Simulation summary

* cobalt disilicide (CoSi2) (Fm-3m), fluorine trapped by the cobalt vacancy, F next to 2 Si: DFT-r2SCAN d_min(F-Si) 1.85 Å, F–vacancy distance (vacancy on the nearest ideal Co site) 1.00 Å
* iridium monosilicide (IrSi) (Pnma), interstitial fluorine (F_i) diffusion, at rest F takes a site of Si and pushes that atom out, at the highest saddle for diffusion in three dimensions, F next to 2 Si and 3 Ir: DFT-r2SCAN d_min(F-Si) 2.03 Å, d_min(F-Ir) 2.15 Å, distance from F to the nearest ideal Ir lattice site 1.64 Å, site-to-site distance d for the F jump 1.52 Å